Task: estimate the DFT (r2SCAN) result for an O atom (bonded to 4 Zn; 3.34 Å from the defect) at an O vacancy (charge 0; the missing O was bonded to 2 In and 2 Zn; nearest metals Zn at 1.7 Å, In at 1.8 Å, In at 2.5 Å, Zn at 2.6 Å and Zn at 3.5 Å) in amorphous In-Ga-Zn oxide (In:Ga:Zn = 1:1:2) (remark: such values missed their lab check; a learned potential made the glass).
Answer: quadrupole coupling C_Q of ¹⁷O 1.56 MHz and field-gradient asymmetry η 0.38

Task: estimate the HSEsol result for Mg_Al-F_O in alpha-alumina (in its lowest form at each charge) (remark: not checked against measurements).
Answer: transition level above valence band (+1/0) 0.26 eV, pressure coefficient of the transition level's height above the valence band (+1/0) -7 meV/GPa and pressure coefficient of the transition level's depth below the conduction band (+1/0) 56 meV/GPa

Q: What does DFT (r2SCAN) give for O_i-H_i in β-gallium oxide (charge +1, on the O site with 3 Ga at 1.84 to 1.94 Å, atom: O with 1 O at 1.43 Å and 2 Ga at 1.87 to 1.95 Å, bonded to the defect's own O)?
A: The Bader charge of O (ground state) is -0.71 e and the change in the Bader charge of O (from the perfect crystal) is 0.59 e.

Task: estimate the PBE0-D3(BJ) on r²SCAN+rVV10 geometries result for the reaction Si-O + HF → Si-F + H-O of one molecule with one Si-O bond in vitreous Si4O5N2 (at one 1.59 Å bond picked as typical, with the attacked Si bonded to 4 O, and the leaving O to 2 Si at an angle of 128° to the bond) (remark: a learned potential made the glass; the attacked bond doesn't fully break; a higher saddle may lie on the way).
Answer: computed gap of the cell at Γ (at the transition state) 6.71 eV

Q: What does DFT (r2SCAN) give for substitutional C on the Si site with added H near the SiO2/4H-SiC{0001} interface (5.8 Å into the 4H-SiC from interface 1, the Si face, (0001), of 4H-SiC against SiO2) (remark: one site in one model; the passivant doesn't stay bonded at the defect; not checked against measurements)?
A: The binding energy (positive if bound) relative to interstitial H 7.0 Å into the 4H-SiC (Fermi level at the VBM of 4H-SiC) is 1.81 eV and the binding energy (positive if bound) relative to interstitial H 7.0 Å into the 4H-SiC (Fermi level at mid-gap of 4H-SiC) is 1.99 eV.

Task: estimate the DFT (r2SCAN) result for amorphous indium gallium oxide (3:1 In:Ga) with one O replaced by N (at an O site originally bonded to Ga at 1.97 Å, In at 2.12 Å, In at 2.19 Å, In at 2.32 Å) (remark: a learned potential made the glass; not checked against measurements, and a related check on crystals missed; a single hole may be bound too weakly; one site in one model).
Answer: transition level below conduction band (+1/0) 0.30 eV, transition level below conduction band (0/-1) -0.04 eV, transition level above valence band (+1/0) 1.09 eV and transition level above valence band (0/-1) 1.43 eV

Task: estimate the DFT (PBEsol) result for the band of the Ge-H stretch of GeH bonded to three Si (one mode per cell) at the reacting site before the step H* + H* → H2(g) (at the two atoms of one dimer (Si-H and Ge-H)) on otherwise clean Si(001)-2×1 (2.4 nm² cell).
Answer: mean length of the stretching bonds 1.547 Å

Task: estimate the DFT (r2SCAN) result for an O atom (bonded to 2 In and 2 Zn; 3.25 Å from the defect) at an O vacancy holding one H (charge +1; as H on metal; the missing O was bonded to 2 In and 2 Zn; nearest metals Zn at 1.7 Å, In at 2.5 Å, In at 2.7 Å, Zn at 2.8 Å and Ga at 3.1 Å) in amorphous oxide with a metal composition of In:Ga:Zn = 5:1:3 (remark: not checked against measurements; a learned potential made the glass; includes a lasting rearrangement of the glass; without the cell's charged background, about 0.2 eV higher per unit of positive charge; with the core hole its sign may differ).
Answer: initial-state O 1s binding-energy shift (relative to its element's mean in the defect-free film) 0.36 eV and initial-state O 1s binding-energy shift (relative to the same atom without the defect) 0.03 eV

Task: estimate the PBEsol on rescaled r²SCAN geometries result for a self-supporting film (orientation (110), thickness 0.63 nm) of rhodium aluminide in No. 221 (3 atomic layers, 300 K, current along [001]) (remark: not checked against measurements).
Answer: ballistic conductance per width (Fermi level shifted by -0.2 eV) 6.08 G₀/nm, ballistic conductance per width (Fermi level shifted by -0.1 eV) 6.73 G₀/nm, ballistic conductance per width (Fermi level shifted by +0.1 eV) 7.08 G₀/nm and ballistic conductance per width (Fermi level shifted by +0.2 eV) 7.29 G₀/nm

Task: estimate the r²SCAN ΔSCF on r²SCAN+rVV10 geometries result for a C atom (in a molecule with no bond to the surface; bonded to 2 H, N and C; one of 3 alike) of intact adsorbed NEt3 on amorphous SiO2 with a surface OH density of 4.1 nm⁻² (coverage 0.69 per nm²) (remark: not checked against measurements; one small patch, and a learned potential made the glass; the surface is metastable, as it has a lower form; at best metastable, as a reacted form is lower).
Answer: core-level C 1s binding-energy shift (relative to C bonded to 2 H, N and C in gaseous NEt3) 0.23 eV, initial-state part of the C 1s shift (relative to C bonded to 2 H, N and C in gaseous NEt3) 0.80 eV and final-state (screening) part of the C 1s shift (relative to C bonded to 2 H, N and C in gaseous NEt3) -0.57 eV

Q: What does r²SCAN+rVV10 give for SiMe4 adsorbed on bare Ti(0001) (coverage 0.84 per nm², intact) (remark: the slab's magnetism is unchecked; the slab's magnetism is probably much exaggerated; some Bader basins are ill defined)?
A: The net Bader charge on the adsorbate is -0.13 e.

Q: What does r²SCAN+rVV10 give for P21/c Hf0.5Zr0.5O2 with 6.25% of the cations replaced by Ga, charge-balanced by O vacancies at 1.56% site concentration (clamped to the polar phase's (001) plane at +3% biaxial strain, in its own lowest orientation, one quasi-random Hf15Zr15Ga2O63 cell) (remark: not checked against measurements)?
A: The shortest edge of the pseudocubic cell is 5.087 Å, the middle edge of the pseudocubic cell is 5.178 Å and the longest edge of the pseudocubic cell is 5.401 Å.